compound & symmetry & system & theory & result \\
\hline
TiRuGa & Imma & - & GGA-PBEsol & DOS within ~0.2 eV of E$_{F}$ 1.102 states/eV per atom; Hill shear modulus 70.90 GPa; Hill-averaged Young's modulus 188.2 GPa; direction-averaged Drude plasma frequency 3.465 eV; orientation-averaged ρλ product 10.53 10⁻¹⁶ Ω m²; Poisson's ratio (Hill) 0.327 \\
tin germanide (SnGe) & R$\bar{3}$m & (0001)-plane biaxial strain: -2% & GAM & DOS within ~0.2 eV of E$_{F}$ 0.191 states/eV per atom; avg. Fermi velocity v$_{F}$ 5.282 10⁵ m/s; total energy per atom referenced to zero strain 6.746 meV per atom; mean biaxial stress (tension positive) -1.668 GPa \\
barium monosilicide & Imma & - & GGA-PBEsol & DOS within ~0.2 eV of E$_{F}$ 0.388 states/eV per atom; avg. Fermi velocity v$_{F}$ 4.998 10⁵ m/s; direction-averaged Drude plasma frequency 3.232 eV; orientation-averaged ρλ product 28.12 10⁻¹⁶ Ω m² \\
BaNa$_{2}$La intermetallic & P4/mmm & using the BaCa$_{2}$La cell parameters & DFT-LDA & DOS within ~0.2 eV of E$_{F}$ 1.842 states/eV per atom; avg. Fermi velocity v$_{F}$ 2.249 10⁵ m/s \\